Calculations on Lu2Cu2Co2AsP3 in C2 with GGA-PBEsol yield a density of electronic states g(E) within roughly 0.4 eV on either side of the Fermi level of 0.363 states/eV per atom and a mixing enthalpy with respect to I-4m2 LuCuCoP2 and I-4m2 LuCuCoAs2 of 6.388 meV per atom.

With r2SCAN meta-GGA, we obtain for neutral silicon on the nickel site (Si_Ni) (13-fold site) in Ni2Si in Pmmn (in the silicon-rich limit, using a cell of 36 atoms) a formation enthalpy of 1.06 eV.

With GGA-PBEsol, we obtain for the (100) surface of YSc2N3 in Pmmn (9.7 Å film) a valence band maximum below the vacuum level of 2.99 eV.

When Mg2SiO4 (forsterite, Pnma) is measured, the band gap is 8.4 eV (single crystal). Calculations on wadsleyite (Mg2SiO4) in Imma with r²SCAN-L yield a calculated largest energy gap near the Fermi level of 5.199 eV and a calculated energy gap between occupied and unoccupied states of 5.199 eV.

With vdW-DF2, we obtain for HfZrCo2Zn2 in Pm (remark: doubtful: it includes the strain energy of another functional's geometry) a mixing enthalpy with respect to Cmcm ZrCoZn and Cmcm HfCoZn of 0.453 meV per atom.

With BEEF-vdW, we obtain for an iodine atom occupying a tellurium lattice site (I_Te) (site 1 of 4) in Hf3S2Te4 in P3m1 (substitution level 1/16) a substitutional energy of -0.24 eV.

With DFT-LDA, we obtain for a (010) film of Ga2PAs (thickness ≈ 14 Å, indexed as {11-20} in the underlying hexagonal cell) an electron affinity (EA) of 4.55 eV.

Calculations on the (100) face of Ni3Sn2Sb in Cmcm (11.8 Å slab) with HISS yield a density of electronic states g(E) within roughly 0.2 eV on either side of the Fermi level of 0.426 states/eV per atom.

With GGA-PBEsol, we obtain for the (110) surface of Y2IrNi in Amm2 (8.4 Å film) a work function of 3.56 eV.

Calculations on NaLiZnSe2 in C2/m with HSE06 hybrid DFT yield an a-axis length of 13.93 angstrom, a lattice constant b of 4.079 angstrom, a unit cell dimension c of 9.986 angstrom, a ρ of 3.745 g/cm3, a ⟨dNN⟩ of 2.600 angstrom and a lattice parameter β (conventional cell) of 127.7 degrees.

With r2SCAN meta-GGA, we obtain for the (10-11) face of Au4Zn in R-3m (10.0 Å slab) a work function of 4.80 eV.

Calculations on an indium atom occupying a magnesium lattice site (In_Mg) (site 2 of 5) in Mg15Bi in P-6m2 (substitution level 1/30) with HSE06 hybrid DFT yield a density of electronic states g(E) within roughly 0.4 eV on either side of the Fermi level of 0.360 states/eV per atom.